{"compound": "Al on the Si site at the Si-terminated NiSi₂(111)/Si-terminated 3C-SiC(111) coincidence interface", "system": "solute occupying the most compressed Si site, one per 1.13 nm², surface cells matched 9:13, rotated by 13.9°, SiC strained 2.9% and 2.9%", "method": "r2SCAN", "remark": "not checked against measurements; an idealized interface, with no sites tried inside the SiC", "segregation energy relative to a substitutional site in bulk NiSi₂ (negative = favorable segregation) [eV]": 0.53}
{"compound": "Mn substituting Ni at the Σ3 (111)[11̄0] symmetric tilt GB in Fm3̄m fluorite NiSi₂", "system": "solute concentration at the boundary of 1 atom/0.88 nm²", "method": "r2SCAN", "remark": "not checked against measurements", "solute binding energy at the most stable site relative to a substitutional site in bulk NiSi₂, negative if bound [eV]": 1.52}